CsZr5As3 (Cmcm)
functional: DFT-r2SCAN
largest atomic moment: 0.21 μB
magnetisation: 0.01 T
size of the spin polarisation at Fermi level: 26 %

ScCo3BeB (P6/mmm)
functional: DFT-r2SCAN
largest atomic moment: 0.86 μB
magnetisation: 0.34 T
size of the spin polarisation at Fermi level: 31 %
lead of parallel spins over the best other order: 4 meV per magnetic atom

Na2MnO4 (Fddd)
functional: r²SCAN+U
largest atomic moment: 0.83 μB
magnetisation: 0.00 T
lead of parallel spins over the best other order: -4 meV per magnetic atom

K2NiPtO6 (C2/c)
functional: r²SCAN+U
largest atomic moment: 0.46 μB
magnetisation: 0.00 T
lead of parallel spins over the best other order: -2 meV per magnetic atom